Calculated properties

Crystal	Space group	System	Method	Remark	WF [eV]
ScTa4Fe5	P4/mmm	(110) surface, 4.3 Å film	DFT (r2SCAN)	doubtful	4.25
HfZrSn2S8	-	(100) slab, ≈12 Å thick, S → Te substitution at the outermost S sites	optB88-vdW	-	5.27
Fe2ZrSi2	I4/mmm	(100) face, 5.7 Å thick	optB88-vdW	-	4.50
Hf3TiTe8	-	sheet	DFT (r2SCAN)	-	4.89
Ru2Co3Ni	P3m1	(11-20) face, 7.8 Å thick	DFT (r2SCAN)	-	4.37
CoAu5	-	(101) slab, ~11 Å slab cut parallel to {331} of the cubic parent structure, with Ni occupying the outermost Au sites	hybrid DFT (HSE06)	doubtful	4.48
Hf2Ni2Ga	-	(101) slab, ~12 Å thick, indexed on the ordered crystal's axes	HSEsol	-	3.60
Ti4AlSiC2	P-6m2	(11-20) face, 4.5 Å thick	hybrid DFT (HSE06)	-	3.55
Zr3Se2	I4/mmm	(100) surface, 7.3 Å film	hybrid DFT (HSE06)	-	3.46
Sc5Ru4Rh	P4/mmm	(101) face, 9.3 Å thick	HISS	-	3.52
Ba2NiP	R3m	(11-20) face, 4.1 Å thick	DFT (PBEsol)	-	2.36
CaPtCuGa2	I-4m2	(100) face, 6.2 Å thick	DFT (r2SCAN)	-	3.77